At the DFT (r2SCAN) level, an interstitial Ni solute atom in hydrogenated amorphous silicon carbonitride SiCN:H (21% H) (q = 0, cell-to-cell mean) (remark: the glass is a bond-switching model) shows an atoms-in-molecules charge of Ni at the migration TS of 0.10 e, a M_tot (migration transition state) of 0.0 μB, a shortest interatomic distance to Ni at the migration transition state of 1.86 Å and a distortion energy of the amorphous matrix at the saddle point for migration of -0.62 eV.